Simulation summary

C18H10S4 (P-1, triclinic) was studied in r2SCAN+D3(BJ), where its electron effective mass m* equals 0.78 m₀. CsHTe (P21/m) was studied in r²SCAN (remark: doubtful), where its electron effective mass m* equals 0.69 m₀.